Formula  Space group  System  Theory  Remark  Result
Al2PdPtLa  P4/nmm  (100) slab, slab thickness = 4.4 Å  r2SCAN  doubtful  density of states within about 0.2 eV of the Fermi level 0.496 states/eV per atom
Sn3AlCa4  I4/mcm  (101) slab, slab thickness = 5.3 Å  r2SCAN  -  work function 2.89 eV
InAg5Ca  I-4m2  neutral indium vacancy defect (Vac_{In}), 28 atoms per supercell, pure elements as reference  LDA  doubtful: it includes the strain energy of another functional's geometry  formation energy 2.38 eV
ordered In0.25Ga0.5Al0.25P  Amm2  substitutional antimony on the phosphorus site (Sb_{P}) (site 6 of 6), 1 out of 16  HSE06  -  theoretical widest gap near the Fermi level 1.925 eV; theoretical gap between filled and empty levels 1.925 eV
CsHSe  R3m  (11-20) slab, slab thickness = 11.2 Å  PBEsol  -  theoretical smallest direct gap 2.744 eV
HfTi2SnS8  P3m1  -  rVV10  -  lattice constant a 3.585 Å; lattice constant c 23.42 Å
Co9WTa2  -  (0001) film, t_film ≈ 12 Å, surface ∥ parent {111}_cubic, outermost Co → Ir  HSE06  -  theoretical band gap 0.00 eV
ZrBiLaSrO6  R3  -  PBEsol  doubtful: two programs disagree under PBEsol  electron effective mass 0.96 electron masses